{"compound": "diamond cubic Si", "space_group": "Fd-3m", "system": "interstitial Hf, net spin 3 μB at charge +1 and 2 μB at charge 0", "method": "HISS", "remark": "the spin is unsure; such barriers missed their lab check, and real ones can be far lower", "Eb (Marcus), electron capture, q = +1 [eV]": 0.16}
{"compound": "P-3m1 Pt2Al3(01-12) with one adsorbed F atom per cell", "system": "periodic surface cell of 151 Å²", "method": "PBEsol + Boltzmann transport", "remark": "the same calculation in r2SCAN missed its lab check on pure metals", "diffusivity of surface scattering, 1 - p (0 if perfectly specular)": 0.536, "Δρ·d per surface, thick-film limit, averaged over current directions [μΩ cm nm]": 15.33, "thickness-normalised excess resistivity Δρ·d for one surface of a thick film, current in the [21̄1̄0] direction [μΩ cm nm]": 4.30, "thickness-normalised excess resistivity Δρ·d for one surface of a thick film, current in the [011̄1̄] direction [μΩ cm nm]": 26.69, "σ_diff per defect [Å²]": 3.1, "resistivity-thickness product increment from surface defects, per unit areal density (1 nm⁻²), referenced to the clean surface [μΩ cm nm]": 0.90}
{"compound": "gaseous Hf(CF3)(OMe)3", "system": "name: trimethoxo(trifluoromethyl)hafnium", "method": "ωB97M-V//ωB97X-D3(BJ)", "remark": "not checked against measurements; the ion is at best metastable; a dipole-bound anion wouldn't show in this basis", "adiabatic electron affinity Eea [eV]": -0.01}
{"compound": "a-SiO₂ (4.1 OH/nm²)", "system": "reaction OH* + imidazole → N2C3H3* + H2O, simulation cell cross-section 1.45 nm²", "method": "r2SCAN+rVV10", "remark": "not checked against measurements; one patch of a glass that a learned potential made; the reference surface relaxed to a lower form; the slab has a lower form", "E(adsorbed products) − E(separated reactants) [eV]": 0.42, "reaction energy from the separated reactants to the separated products [eV]": 0.79, "reaction energy including product desorption, relative to the separated reactants, with the surface annealed [eV]": 0.54, "desorption energy of the gaseous by-product [eV]": 0.36}
{"compound": "w-ZnO:Mg with Mg at 8.33% of cation sites", "system": "zero pressure, one Zn₄₄Mg₄O₄₈ SQS", "method": "DFT-HSE06", "remark": "not checked against measurements", "lattice constant a [Å]": 3.250, "lattice parameter c [Å]": 5.212}
{"compound": "dissociation of adsorbed CH₃CH₂CH₃ into adsorbed CH₃CHCH₃ and H on Si/Ti-terminated C54 TiSi₂(131) (a < b < c setting)", "method": "harmonic transition-state theory on optB88-vdW//rev-vdW-DF2", "remark": "the same calculation in rev-vdW-DF2 missed its lab check on barriers", "decadic logarithm of the forward rate coefficient in s⁻¹ at 200 °C": 4.0, "decadic logarithm of the forward rate coefficient in s⁻¹ at 300 °C": 5.4, "decadic logarithm of the forward rate coefficient in s⁻¹ at 400 °C": 6.4, "log10 of the backward rate constant in site⁻¹ s⁻¹ at 300 °C and unit coverages": 8.4, "reactive sticking coefficient at 300 °C (log10)": -4.3}
{"compound": "a Si dangling bond (backed by three O) near the interface of SiO2 on Si(001) (model 2)", "system": "2.6 Å into the amorphous SiO2 from interface 1, total charge 0, reaction: Si-H + H2O → Si-OH + H2", "method": "r2SCAN+rVV10", "remark": "one path at one site in one model; not checked against measurements", "ΔEIS relative to a lone neutral passivated DB and H₂O gas [eV]": -0.46, "E(TS) w.r.t. isolated passivated site (q = 0) + gas-phase H₂O [eV]": 1.32}
{"compound": "an isolated pair of neutral Fe and Mo atoms", "system": "lowest electronic state found, spin-unrestricted", "method": "scalar-relativistic r2SCAN", "2M_S at R = 1.6 Å": 2}
{"compound": "cyclo[C(C(CH)(CH₃))CCHC(CH₃)(O)CHCH]/Ru(101̄1) adsorption system", "method": "optB88-vdW//rev-vdW-DF2", "remark": "the same calculation in rev-vdW-DF2 missed its lab check", "E_form (ref. CH₄(g), H₂O(g), H₂(g)) [eV]": 7.38}
{"compound": "the gas-phase dissociative electron attachment e⁻ + IrO2Cl → IrOCl⁻ + O", "method": "B2GP-PLYP-D3(BJ)//ωB97X-D3(BJ)", "remark": "not checked against measurements; a ground state's spin is unsure; spin-contaminated", "minimum energy thermochemically required for the reaction at 0 K [eV]": 2.64}
{"compound": "pristine Mo(110)", "system": "reaction Hf(NMe2)4 → C8H23HfN4* + H* (by C-H scission; Hf(NMe2)4 = tetrakis(dimethylamido)hafnium) at a full inhibitor layer of pyridine (bound by pyridine → C5H4N* + ½ H2; 4.6 per nm²), simulation cell cross-section 1.54 nm²", "method": "optB88-vdW//r2SCAN+rVV10", "remark": "not checked against measurements; a product has no bond to the surface, and might desorb", "E(adsorbed products) − E(separated reactants) [eV]": 0.15}
{"compound": "the reaction CH3CCHC(CH3)O* → CH3CCH* + CH3CO* on Si-terminated CoSi2(111)", "method": "optB88-vdW//rev-vdW-DF2", "remark": "not checked against measurements", "ΔrE for separately adsorbed species [eV]": -0.14}